Task: estimate the r2SCAN result for neutral V_Ga in GaAl2As3 (Cmc2_1) (72-atom cell, μi = μi(pure element)).
Answer: E_form 4.08 eV

Q: What does SevenNet-0 (machine-learned potential) give for CaAg2S2 (P-3m1)?
A: The formation enthalpy is -0.88 eV per atom.

Q: What does HSEsol give for CaHgI2 (R-3m)?
A: The theoretical bandgap energy is 4.21 eV.

Q: What does SevenNet-l3i5 (machine-learned potential) give for Ta substituting for U in UAgCu4 (F-43m) (1 in 4) (remark: not the ground state)?
A: The substitution energy is 0.29 eV.

Task: estimate the PBEsol result for the (001) surface plane of Ni2AuCu8 (C2/m) (film thickness 11.0 Å).
Answer: work function 4.56 eV

Task: estimate the PBEsol result for a neutral Si vacancy (site 3 of 3) in ScNiSi3 (Cmmm) (50-atom cell).
Answer: DOS within ~0.4 eV of EF 0.306 states/eV per atom

Task: estimate the r2SCAN+rVV10 result for the (100) surface plane of Ni3Al2 (Fdd2) (film thickness 8.4 Å).
Answer: DOS within ~0.2 eV of EF 0.646 states/eV per atom

Q: What does r2SCAN give for ordered Cs0.6Rb0.4I (C2/m)?
A: The conduction-band effective mass is 0.35 m_0.

Q: What does PBEsol give for neutral Sr_Al (site 1 of 3) in SrZn2Al6 (P4/mmm) (36-atom cell, μi = μi(pure element))?
A: The E_form is 0.81 eV.

Task: estimate the HSE06 result for BaSr2IrO6 (C2/m).
Answer: density 6.301 g/cm3, average nearest-neighbor distance ⟨dNN⟩ 2.109 Å, lattice parameter along the a axis 10.20 Å, cell length b 5.980 Å, c-axis length 6.100 Å and β angle of the conventional unit cell 121.7 degrees

Q: What does r2SCAN+rVV10 give for a neutral N-on-Cl antisite in BaN3Cl (P21/m) (30-atom cell)?
A: The theoretical largest energy gap near the Fermi level is 1.471 eV and the theoretical E_LUMO − E_HOMO is 1.471 eV.

Task: estimate the r2SCAN+rVV10 result for Au_Ti (site 2 of 2) in Ni3Ti-type TiPd3 (1 of 12 replaced).
Answer: DOS within ~0.4 eV of EF 0.340 states/eV per atom

Q: What does HSE06 give for Rb2TaF2Br4 (C2/m)?
A: The theoretical bandgap energy is 0.00 eV.

Q: What does r2SCAN give for Cd_Cu in PdCuSn4 (Fmmm) (1 of 4 replaced) (remark: doubtful: it includes the strain energy of another functional's geometry)?
A: The substitution energy is 0.06 eV.

Task: estimate the r2SCAN result for the (001) surface plane of YZn3 (Pnma) (film thickness 14.9 Å).
Answer: theoretical bandgap energy 0.00 eV

Task: estimate the vdW-DF result for the (100) surface plane of AgAl (P4/mmm) (film thickness 12.8 Å).
Answer: theoretical bandgap energy 0.00 eV

Q: What does optB88-vdW give for As_Te (next to 2 Ga and 1 In) in In4Ga2Te3Se3 (Cm) (1 of 9 replaced) (remark: doubtful: it includes the strain energy of another functional's geometry)?
A: The substitution energy is 1.06 eV.

Task: estimate the r2SCAN result for a (010) film of Mn2GeO4 (about 14 Å thick, with Zn for the outermost Mn).
Answer: electron affinity (EA) 4.20 eV

Task: estimate the PBEsol result for Tb2Co2Al (Immm).
Answer: theoretical bandgap energy 0.00 eV

Task: estimate the PBEsol result for a neutral Mg-on-U antisite in Ba2MgUO6 (Fm-3m) (40-atom cell).
Answer: net spin magnetization integrated over the cell 4 μB and largest local magnetic moment (spin contribution) 0.393 μB

Task: estimate the PBEsol result for Pt3Pd2 (I4/mmm).
Answer: bulk modulus B0 255 GPa

Q: What does vdW-DF give for neutral V_Ge (site 3 of 6) in ordered Sn0.25Ge0.75Se0.125Te0.875 (P1) (32-atom cell, μi = μi(pure element)) (remark: doubtful: it includes the strain energy of another functional's geometry)?
A: The E_form is -0.19 eV.

Q: What does HSE06 give for the (010) surface plane of BaIrO5 (P-1) (film thickness 11.6 Å) (remark: doubtful: it includes the strain energy of another functional's geometry)?
A: The surface energy per unit area is 0.30 J m-2.

Q: What does HISS give for the (010) surface of NaO2Br (P21/c) (5.7 Å film)?
A: The theoretical bandgap energy is 4.51 eV.